Crystal; Case; Theory; Remark; Result
amorphous SiO2 surface with a coverage of 4.1 OH/nm²; "etch step (*O)2SiF2 + H2S(g) → (*O)SiF2(SH) + *OH (H2S breaking the Si-O back bond; once the site has reacted with 1 HF), 1.45 nm² slab cell, reaction at the Si with starting bonds of 1.57 and 1.58 Å to F and 1.60 and 1.61 Å to O, of which the 1.61 Å one is cleaved"; transition-state theory on RPBE//r2SCAN+rVV10; "r2SCAN+rVV10 missed its lab check on barriers; one patch of a glass that a learned potential made; one site of one small amorphous model; the surface is metastable, as it has a lower form"; "log10 of the rate of crossing the barrier in s⁻¹ (from the gas at 1 Torr, per free site, 25 °C) -27.6; log10 of the rate of crossing the barrier in s⁻¹ (from the gas at 1 Torr, per free site, 250 °C) -15.0; log10 of the rate of crossing the barrier in s⁻¹ (from the gas at 1 Torr, per free site, 600 °C) -8.1"
Si(100)-(2×1), with one H on each dimer atom; "etch step (*Si)2(*SiH)SiF + HF(g) → (*Si)(*SiH)SiF2 + *SiH (HF breaking the Si-Si back bond; biaxially strained by +2%), 1.23 nm² cell"; transition-state theory on HSE06-D3(BJ)//r2SCAN+rVV10; r2SCAN+rVV10 missed its lab check on barriers; "log10 of the rate of crossing the barrier in s⁻¹ (from the gas at 1 Torr, per free site, 25 °C) -18.5; log10 of the rate of crossing the barrier in s⁻¹ (from the gas at 1 Torr, per free site, 250 °C) -9.3; log10 of the rate of crossing the barrier in s⁻¹ (from the gas at 1 Torr, per free site, 600 °C) -4.3; log10 of the rate constant of crossing the barrier in s⁻¹ (from the adsorbed state, 25 °C) -14.2; log10 of the rate constant of crossing the barrier in s⁻¹ (from the adsorbed state, 250 °C) -2.9; log10 of the rate constant of crossing the barrier in s⁻¹ (from the adsorbed state, 600 °C) 3.1"
clean GaAs(001)-β2(2×4); reaction HCl(g) → Cl* + H* (dissociative adsorption) at the two atoms of one dimer (bare As and bare As), top dimer, 2.55 nm² surface cell; transition-state theory on r2SCAN+rVV10; "this method missed its lab check on barriers; the saddle may be that of another motion"; "log10 of the rate of crossing the barrier in s⁻¹ (from the gas at 1 Torr, per free site, 400 °C) -1.9; log10 of the rate of crossing the barrier in s⁻¹ (from the gas at 1 Torr, per free site, 550 °C) -1.0; log10 of the rate of crossing the barrier in s⁻¹ (from the gas at 1 Torr, per free site, 700 °C) -0.4; log10 of the rate constant of crossing the barrier in s⁻¹ (from an intermediate, 400 °C) -2.1; log10 of the rate constant of crossing the barrier in s⁻¹ (from an intermediate, 550 °C) 0.6; log10 of the rate constant of crossing the barrier in s⁻¹ (from an intermediate, 700 °C) 2.5"
(2×1)-reconstructed Si0.5Ge0.5(100) surface with each dimer atom terminated by one hydrogen atom; "etch step (*Si)2Ge(OH)2 + H2O(g) → (*Si)Ge(OH)3 + *SiH (H2O breaking the Ge-Si back bond; once the site has reacted with 1 H2O), 1.22 nm² slab cell, reaction at the Ge with starting bonds of 1.79 and 1.80 Å to O and 2.40 and 2.41 Å to Si, of which the 2.41 Å one is cleaved"; transition-state theory on RPBE//r2SCAN+rVV10; "r2SCAN+rVV10 missed its lab check on barriers; one random arrangement of the alloy"; "log10 of the rate of crossing the barrier in s⁻¹ (from the gas at 1 Torr, per free site, 25 °C) -24.0; log10 of the rate of crossing the barrier in s⁻¹ (from the gas at 1 Torr, per free site, 250 °C) -13.0; log10 of the rate of crossing the barrier in s⁻¹ (from the gas at 1 Torr, per free site, 600 °C) -7.0; log10 of the rate constant of crossing the barrier in s⁻¹ (from the adsorbed state, 25 °C) -15.6"